r2SCAN-L gives O-site N (N_O) (next to 2 Sb and 1 Sc) in ScSbO4 in C2/c (1-in-16 replacement) a net spin magnetic moment per cell of 1 μB and a largest atomic spin magnetic moment of 0.564 μB.
AM05 gives Nb-site Ru (Ru_Nb) in ilmenite lithium niobate (1-in-8 replacement) a net spin magnetic moment per cell of 3 μB and a largest atomic spin magnetic moment of 1.834 μB.
r2SCAN gives N-site Si (Si_N) in Zr2N2Se in P63/mmc (1-in-16 replacement) (remark: doubtful: the moment doesn't fit the electron count, so bands are partly filled on this k-mesh) a net spin magnetic moment per cell of 0.778 μB and a largest atomic spin magnetic moment of 0.159 μB.
r2SCAN predicts that Nb-site Mn (Mn_Nb) in cubic BaNbO3 (12.5% Mn doping) (remark: doubtful) has a net spin magnetic moment per cell of 3.402 μB.
vdW-DF predicts that Bi-site Nb (Nb_Bi) in rhombohedral BiAlO3 in R3c (1-in-8 replacement) has a net spin magnetic moment per cell of 2 μB and a largest atomic spin magnetic moment of 1.543 μB.
r2SCAN+rVV10 gives a neutral La-site vacancy (V_La) in KLaFe2O6 in P4/mmm (calculated in a cell of 40 atoms) (remark: doubtful) a net spin magnetic moment per cell of 30.25 μB.
PBEsol predicts that Sn-site vanadium in Ag2SnSe3 in Cm (1-in-6 replacement) (remark: doubtful: the moment doesn't fit the electron count, so bands are partly filled on this k-mesh) has a net spin magnetic moment per cell of 0.750 μB and a largest atomic spin magnetic moment of 0.732 μB.
r2SCAN predicts that Ag-site Ni (Ni_Ag) in CsAgO in I4/mmm (1-in-12 replacement) has a net spin magnetic moment per cell of 1 μB and a largest atomic spin magnetic moment of 0.868 μB.
EV93 gives the neutral Kr interstitial (Kr_i) in Na2NiFeF7 weberite (calculated in a cell of 44 atoms) (remark: not the ground state) a net spin magnetic moment per cell of 28 μB and a largest atomic spin magnetic moment of 4.183 μB.
HSE06 gives S-site Se (Se_S) (6-fold site) in RaCrS2 in P4/nmm (1-in-16 replacement) a net spin magnetic moment per cell of 32 μB and a largest atomic spin magnetic moment of 3.489 μB.
PBEsol gives Ni-site Be (Be_Ni) in 2H-barium nickelate in P63/mmc (1-in-6 replacement) a net spin magnetic moment per cell of 1.996 μB and a largest atomic spin magnetic moment of 0.312 μB.
PBEsol+D3(BJ) predicts that Mg-site Ag (Ag_Mg) in antifluorite magnesium germanide (1-in-16 replacement) (remark: doubtful: the moment doesn't fit the electron count, so bands are partly filled on this k-mesh) has a net spin magnetic moment per cell of 0.778 μB and a largest atomic spin magnetic moment of 0.054 μB.
r2SCAN predicts that a neutral H interstitial in CuRhF6 in R-3 (32-atom cell) has a net spin magnetic moment per cell of 6.999 μB and a largest atomic spin magnetic moment of 0.928 μB.
TM gives La-site vanadium in rhombohedral perovskite lanthanum aluminate (1-in-8 replacement) a net spin magnetic moment per cell of 2 μB and a largest atomic spin magnetic moment of 1.798 μB.
PBEsol gives a neutral K-site vacancy (V_K) (next to 3 As, 3 K and 3 Rb) in ordered Rb0.5K2.5As in P3m1 (calculated in a cell of 24 atoms) a net spin magnetic moment per cell of 1 μB and a largest atomic spin magnetic moment of 0.209 μB.
vdW-DF2 predicts that a neutral P-site vacancy (V_P) in Fr2AsP2 in Fmmm (calculated in a cell of 30 atoms) has a net spin magnetic moment per cell of 1.01 μB and a largest atomic spin magnetic moment of 0.184 μB.
BEEF-vdW gives Na-site Hg (Hg_Na) (6-fold site) in Na5LaW4O16 in I41/a (1-in-10 replacement) a net spin magnetic moment per cell of 0.998 μB and a largest atomic spin magnetic moment of 0.412 μB.
SCAN+rVV10 predicts that C-site B (B_C) in LiScC2O6 in R-3 (1-in-8 replacement) has a net spin magnetic moment per cell of 1 μB and a largest atomic spin magnetic moment of 0.259 μB.
r2SCAN gives a neutral O-site vacancy (V_O) in BaIrPtO6 in P312 (calculated in a cell of 27 atoms) a net spin magnetic moment per cell of 6.999 μB and a largest atomic spin magnetic moment of 1.117 μB.
PBEsol gives W-site Ti (Ti_W) in zinc tungstate in P2/c (1-in-4 replacement) (remark: doubtful: the moment doesn't fit the electron count, so bands are partly filled on this k-mesh) a net spin magnetic moment per cell of 1.892 μB and a largest atomic spin magnetic moment of 0.260 μB.
TASK predicts that Sb-site Te (Te_Sb) in CsSnSb in P63mc (1-in-8 replacement) (remark: doubtful: the moment doesn't fit the electron count, so bands are partly filled on this k-mesh) has a net spin magnetic moment per cell of 0.692 μB and a largest atomic spin magnetic moment of 0.078 μB.
PBEsol gives Al-site Ni (Ni_Al) (6-fold site) in CaAl2SiO6 in Cc (1-in-8 replacement) a net spin magnetic moment per cell of 1 μB and a largest atomic spin magnetic moment of 0.776 μB.
r2SCAN predicts that Sb-site Co (Co_Sb) in famatinite Cu3SbS4 in I-42m (1-in-4 replacement) (remark: doubtful) has a net spin magnetic moment per cell of 1.354 μB.
r2SCAN+D3(BJ)-ATM predicts that Cl-site S (S_Cl) in CaYO2Cl in C2/m (1-in-6 replacement) has a net spin magnetic moment per cell of 1 μB and a largest atomic spin magnetic moment of 0.643 μB.
r2SCAN gives a neutral N-site vacancy (V_N) in CsNiC2N2Br in I4/mmm (calculated in a cell of 28 atoms) a net spin magnetic moment per cell of 5 μB and a largest atomic spin magnetic moment of 1.628 μB.
r2SCAN+rVV10 predicts that Si substituting for N (site 2 of 4) in Y6ScGaN8 in R-3m (1 in 24) has a net spin magnetic moment per cell of 1 μB and a largest atomic spin magnetic moment of 0.364 μB.
r2SCAN-L predicts that Be-site Ga (Ga_Be) in strontium fluoroberyllate in P21/c (1-in-8 replacement) has a net spin magnetic moment per cell of 1 μB and a largest atomic spin magnetic moment of 0.396 μB.
PBEsol predicts that a neutral Te-site vacancy (V_Te) in a sheet of Li2TeI6 (calculated in a cell of 63 atoms) has a net spin magnetic moment per cell of 2 μB and a largest atomic spin magnetic moment of 0.235 μB.
r2SCAN+SOC gives Th-site U (U_Th) in ThFeH6 in R-3m (1-in-4 replacement) (remark: doubtful: the moment doesn't fit the electron count, so bands are partly filled on this k-mesh) a net spin magnetic moment per cell of 1.875 μB, a largest atomic spin magnetic moment of 1.981 μB and a maximum absolute local orbital moment of 1.535 μB.
r2SCAN+rVV10 predicts that Y-site Mo (Mo_Y) in monoclinic yttrium niobate (1-in-4 replacement) has a net spin magnetic moment per cell of 3 μB.
LDA gives Pb substituting for In (site 3 of 3) in In3GaSe4 in Cm (1 in 12) (remark: doubtful) a net spin magnetic moment per cell of 0.160 μB and a largest atomic spin magnetic moment of 0.039 μB.
rVV10 gives V substituting for Mo (next to 3 S and 3 Se) in W2Mo2S5Se3 in Cm (1 in 4) (remark: doubtful) a net spin magnetic moment per cell of 0.076 μB and a largest atomic spin magnetic moment of 0.029 μB.